Calculations on CpH(ads) → Cp(ads) + H(ads) on Ir(111) with r²SCAN+rVV10//rev-vdW-DF2 (remark: the same calculation in rev-vdW-DF2 missed its lab check) yield an E_a from the adsorbed reactant of 0.52 eV and a saddle-point energy with respect to the gaseous reactant of -2.35 eV.
Calculations on PH_ads → H_ads + P_ads on the (0001) surface of cobalt with RPBE//rev-vdW-DF2 (remark: the path may rise further; only an estimate, as no saddle converged) yield an E_a from the adsorbed reactant of 0.14 eV.